DFT results

DD-PBE0 on HSE06 geometries gives Cu in an interstitial position neighboring a substitutional Zn dopant in diamond cubic Si [No. 227] (charge +1, spin 1, about C3v symmetry, nucleus: Si with 1 Zn at 2.27 Å and 3 Si at 2.33 Å, 4.11 Å from the atom with the most spin) (remark: the ground state is unsure; probably depends on the cell's size) a local spin population from Voronoi analysis of 0.015 electrons.